crystal & system & method & remark & bond distance R(Mo–O) [Å] & shortest Mo–Mo bond length [Å] & max. Mo-Mo bond distance [Å] & Mo–Br bond length to the adsorbate [Å] \\
\hline
O(2×1)/Mo(110) with threefold-hollow adsorption at θ_O = 0.5 & surface Mo atom (bonded to O and 10 Mo, and to Br of the adsorbate; 1.1 Å below the adsorbate-free surface's top heavy atom) beside reacted HBr (split into Br (on Mo) and H (on Mo)), 0.89 nm⁻² coverage & r²SCAN+rVV10 & other products may be lower & 2.07 & 2.61 & 3.21 & 2.74 \\